At the PBE level, Al2InSb3 (Cm, No. 8) shows a CBM effective mass of 0.15 mₑ. At the r2SCAN level, ordered KI0.5Br0.5 (P4/mmm, No. 123) shows a CBM effective mass of 0.37 mₑ. According to PBE, Ag2FBr (P4/nmm) (remark: doubtful) has a CBM effective mass of 0.28 mₑ. According to PBEsol, W2CdBaO8 (I-4, No. 82) has a CBM effective mass of 0.82 mₑ. According to rev-vdW-DF2, SnGeSeTe (Pmn21, No. 31) (+0.75% uniaxial strain along [100]) (remark: doubtful: the gap is so narrow that the bands may be inverted) has a CBM effective mass of 0.22 mₑ. At the PBE level, W2ZnCdO8 (P2, No. 3) shows a CBM effective mass of 1.66 mₑ. According to LDA, a 2D form of InSe has a CBM effective mass of 0.17 mₑ. According to PBEsol, Ga7P4As3 (Cm, No. 8) has a CBM effective mass of 0.07 mₑ. At the PBEsol level, GaBiAu2O4 (P-3m1, No. 164) (remark: doubtful: the gap is so narrow that the bands may be inverted) shows a CBM effective mass of 0.45 mₑ. At the rSCAN level, beta-Li3PO4 (Pmn21) (+0.8% uniaxial strain along [001]) shows a CBM effective mass of 0.60 mₑ. According to PBEsol, Sr2SeSO6 (Pm, No. 6) has a CBM effective mass of 0.90 mₑ. According to PBEsol, Cd2SeSO8 (Amm2, No. 38) has a CBM effective mass of 0.40 mₑ. At the PBEsol level, SnHfMg2O6 (P4/mmm, No. 123) shows a CBM effective mass of 0.25 mₑ. At the rVV10 level, GaBP2 (P-6m2, No. 187) (remark: doubtful: the gap is so narrow that the bands may be inverted) shows a CBM effective mass of 0.12 mₑ. According to WC, HfSrO3 (Imma, No. 74) has a CBM effective mass of 0.55 mₑ. At the r2SCAN level, Pb3Zn2S3Se2 (Cm) shows a CBM effective mass of 0.46 mₑ.